Simulation summary

clean GaAs(001)-c(4×4)β, strained by −3.0% in its plane, neutral Al atom on Ga's site, 1.20 nm² cell
functional: RPBE//r2SCAN+rVV10
remark: r2SCAN+rVV10 missed its lab check
segregation energy E(atomic layer 3) − E(atomic layer 9): 0.06 eV
subsurface segregation energy from the ninth to the fifth atomic plane (negative if favourable): 0.00 eV
segregation energy E(atomic layer 7) − E(atomic layer 9): 0.00 eV

rutile stannic oxide (#136), Nb$_\text{Sn}$–Al$_\text{Sn}$ pair, charge +1, spin 1/2, about Cs symmetry, nucleus: Sn with 6 O at 2.07 to 2.08 Å, 4.61 Å from the atom with the most spin
functional: hybrid DFT (HSE06)
atomic spin population (Voronoi partitioning): -0.001 electrons

amorphous HfO$_{2}$/monolayer MoS$_{2}$ stack, O atom (bonded to 3 Hf at 1.97 to 2.23 Å; 3.8 Å from the defect's centre; 4.2 Å into the amorphous HfO2 from the interface) at an O vacancy with added F (charge +1; 1.0 Å into the amorphous HfO2 from the interface) in a stack
functional: PBEsol ΔSCF on HSE06+D3(BJ) geometries
remark: atoms' shifts narrowly missed their lab check; one small model of the interface
O 1s CLS vs. mean BE inside defect-free a-HfO$_{2}$: 0.35 eV
initial-state (IS) core-level shift ΔE$_{IS}$ of O 1s, with the mean binding energy inside the defect-free amorphous HfO$_{2}$ taken as zero: 0.34 eV
final-state shift ΔE$_{FS}$(O 1s) vs. the mean line inside a-HfO$_{2}$ without the defect: 0.01 eV

amorphous 1:3:2 indium-gallium-zinc oxide, O atom (bonded to 1 In, 1 Ga and 1 Zn; 3.25 Å from the defect) at an O vacancy (charge +2; the missing O was bonded to 2 Ga; nearest metals Ga at 1.6 Å, Ga at 2.7 Å, Zn at 2.8 Å, Ga at 3.1 Å and In at 3.5 Å)
functional: DFT (r2SCAN)
remark: not checked against measurements; a learned potential made the glass; includes a lasting rearrangement of the glass; without the cell's charged background, about 0.2 eV higher per unit of positive charge; with the core hole its sign may differ
initial-state O 1s core-level shift (CLS) from the mean O binding energy in the defect-free film: -0.39 eV
initial-state contribution to the O 1s binding energy shift, referenced to the same atom with no defect present: -0.33 eV